crystal & symmetry & case & method & result \\
\hline
BiSbSeTe2 & - & sheet, +3.2% uniaxial strain in its plane, at right angles to a shortest lattice vector & PBEsol & hole effective mass (harmonic mean over directions) 0.473 m₀ \\
tetragonal Co₂CeGeSi & #107 & - & MACE-MPA-0 (machine-learned potential) & frequency of the lowest Γ-point optical mode (negative values denote imaginary frequencies) 114.1 1/cm \\